## amorphous HfO2 with 6.7 OH per 100 Å² of surface, reaction [C2H2N3]* + HfCl4 → Cl* + [C2H2N3]HfCl3* at a full inhibitor layer of 1,2,4-triazole (bound by triazole + OH* → C2H2N3* + H2O; 4.2 per nm²), slab cell with a surface area of 1.19 nm²
r2SCAN+rVV10 results
remark: not checked against measurements; from a constrained structure, not a true saddle; one patch of a glass that a learned potential made
transition-state level, with the zero of energy at the separated reactants: -1.02 eV
barrier height measured from the adsorbed state: 0.38 eV